Computed values

crystal	space group	case	theory	remark	result
decomposition of adsorbed Mo(N(CH<sub>3</sub>)<sub>2</sub>)4 to adsorbed Mo(CH<sub>3</sub>NCH<sub>2</sub>)(N(CH<sub>3</sub>)<sub>2</sub>)3 and adsorbed H on molybdenum (110) precovered with 9.1 carbon atoms per square nanometer	-	A = 1.75 nm²	harmonic transition-state theory on rev-vdW-DF2	this method missed its lab check on clean surfaces' barriers; the surface itself rearranges; the layer rearranges into a lower form than its reference; the layer has a lower arrangement that the search missed; counts from the reactant's rearranged layer; may include a further rebuilding of the surface	lg(k<sub>rev</sub>/s⁻¹) at 300 °C, site-normalised, unit coverages -1.2
the gas-phase reaction SbH2Me → SbH + CH4	-	-	PBE0-D3(BJ)	not checked against measurements; the products need a change of spin	one-step activation enthalpy at 298 K 179.1 kJ mol⁻¹; entropy change from reactants to transition state at 298 K and 1 bar, one step 5 J/(mol K)
CuAl2	I4/mcm	free-standing 0.57 nm thick (110) film, 5 atomic layers, both faces Al-terminated and cut 1.35 Å above the next Al layer, with 4.9 F atoms/nm² adsorbed in an ordered layer on the top face, 300 K, current along [001]	RPBE on rescaled r2SCAN geometries	not checked against measurements	ballistic conductance per width G/W at -0.2 eV relative to the Fermi level 3.48 G₀/nm; ballistic conductance per width G/W at -0.1 eV relative to the Fermi level 4.25 G₀/nm; ballistic conductance per width G/W at +0.1 eV relative to the Fermi level 4.71 G₀/nm; ballistic conductance per width G/W at +0.2 eV relative to the Fermi level 3.89 G₀/nm
ion-pair production in the gas phase (e + ReO<sub>3</sub>Cl → ReO<sub>3</sub>⁺ + Cl⁻ + e)	-	-	B2GP-PLYP-D3(BJ)//ωB97X-D3(BJ)	not checked against measurements	0 K thermochemical threshold energy 11.06 eV
elementary step SiN(C(CH<sub>3</sub>)(NCH<sub>3</sub>))(CH<sub>3</sub>)* → Si* + Me-amd* over Ni(111)	-	Me-amd: N,N'-dimethylacetamidinate	harmonic transition-state theory on optB88-vdW//rev-vdW-DF2	the same calculation in rev-vdW-DF2 missed its lab check on barriers	lg(k<sub>fwd</sub>/s⁻¹) at 200 °C 9.2; lg(k<sub>fwd</sub>/s⁻¹) at 300 °C 9.7; lg(k<sub>fwd</sub>/s⁻¹) at 400 °C 10.1; lg(k<sub>rev</sub>/s⁻¹) at 300 °C, site-normalised, unit coverages 10.6
amorphous SiO<sub>2</sub> capped with amorphous ZrO<sub>2</sub>	-	Si atom (bonded to 4 O at 1.63 to 1.65 Å; 0.2 Å into the amorphous ZrO2 from the interface) in a stack	r2SCAN ΔSCF on HSE06 geometries	atoms' shifts narrowly missed their lab check; one small model of the interface; the frozen core made Si's shifts 12% too large in test molecules; includes this model's interface dipole	ΔE<sub>B</sub>(Si 2p) referenced to the average line position inside the a-SiO<sub>2</sub> layer -0.37 eV
Ag_1/α-Al<sub>2</sub>O<sub>3</sub>(0001) (adatom on the bare support)	-	-	DFT (PBEsol)	the same calculation in r2SCAN+rVV10 missed its lab check on metal adatoms	energy change on adsorbing an isolated atom on the surface (negative if bound) -0.681 eV
gas-phase dissociative electron attachment e⁻ + CuMe2 → CuMe⁻ + CH3	-	-	r2SCAN-D4//ωB97X-D3(BJ)	not checked against measurements; the double hybrid and the other functionals disagree	0 K thermochemical threshold energy 0.89 eV